First-principles data

amorphous InGaZnO4 with a low mass density of 5.53 g cm⁻³, O atom (bonded to 2 In and 2 Ga; 3.64 Å from the defect) at an O vacancy holding one H (charge +1; as H on metal; the missing O was bonded to 1 In and 2 Zn; nearest metals Zn at 1.5 Å, Zn at 1.6 Å, In at 2.5 Å, Ga at 2.9 Å and Zn at 3.4 Å)
functional: r2SCAN meta-GGA
remark: such values missed their lab check; a learned potential made the glass
¹⁷O quadrupolar coupling constant C_Q: 1.52 MHz
EFG asymmetry parameter η: 0.42